First-principles data

| compound | case | method | remark | result |
|---|---|---|---|---|
| TiAl3 (001) [I4/mmm]/WSe2 (0001) [P63/mmc] interface | - | r2SCAN+rVV10 | - | closest atomic contact across the interface 2.61 angstrom; interface dipole 0.07 eV |
| PrMg (100) [Pm-3m]/Cu2ZnGeSe4 (001) [I-42m] interface | - | r2SCAN+rVV10 | this method failed a lab check: work of separation | work of separation W_sep 3.30 J m⁻² |
| LaCd (100) [Pm-3m]/NbBO4 (110) [I41/amd] interface | - | r2SCAN+rVV10 | this method failed a lab check: work of separation | work of separation W_sep 2.30 J m⁻² |
| P-3m1 HfTe2(0001) on F-43m SiC(110) | - | r2SCAN+rVV10 | - | closest atomic contact across the interface 3.21 angstrom; interface dipole -0.29 eV |
| W3Mg on amorphous Al2O3 | - | r2SCAN with HSE06 band edges | a learned potential made the glass; doubtful | Schottky barrier height for holes 4.864 eV |
| O_i at the WSi2(110)/Si(001) interface | 1.12×10¹⁴ atoms/cm² | r²SCAN | another sort of site lies lower; an idealized interface; this method failed its lab check | energy change on moving the impurity from bulk silicon to the interface -0.68 eV; E(solute at interface) − E(solute in bulk WSi2) -4.49 eV; relative solute energy in bulk WSi2 (solute in bulk Si taken as zero) 3.81 eV; ΔΦ_Bn (doped − undoped) 0.02 eV |
| Pm-3m MgAg(110) on P63/mmc AgCoO2(10-14) | - | r2SCAN+rVV10 with HSE06 band edges | this method failed a lab check: a barrier's change between two metals on one substrate | Schottky barrier height for electrons 1.10 eV; Schottky barrier height for holes 1.70 eV |
| ZrN (100) [Fm-3m]/Zn3P2 (001) [P42/nmc] interface | - | r2SCAN+rVV10 | this method failed a lab check: work of separation | work of separation W_sep 1.16 J m⁻² |
| Nb2O5 (100) [C2/c]/Sr2Sn (100) [Pnma] interface | - | r2SCAN+rVV10 | - | work of separation W_sep 1.20 J m⁻²; closest atomic contact across the interface 2.41 angstrom; interface dipole 2.48 eV |
| β-(AlxGa1−x)2O3 (x = 0.625)/β-(AlxGa1−x)2O3 (x = 0.25) interface grown on β-Ga2O3(010) | - | a dielectric-dependent hybrid + SOC | this method failed a lab check: barrier for holes | valence band lineup (β-Al1.25Ga0.75O3 measured from β-Al0.5Ga1.5O3) -0.132 eV |
| film of Ge (110) [Fd-3m] on AlGaAs2 (100) [P-4m2] [zincblende (110)], coincidence cell 3 | - | r2SCAN+rVV10 | this method missed its lab check | valence band lineup (Ge measured from AlGaAs2) 0.87 eV; conduction band lineup (Ge measured from AlGaAs2) -0.14 eV |
| P-3m1 Mg(OH)2(0001) on monolayer MoTe2 | - | r2SCAN+rVV10 | this method missed its lab check | electronic contribution to the film's out-of-plane dielectric constant 2.55 |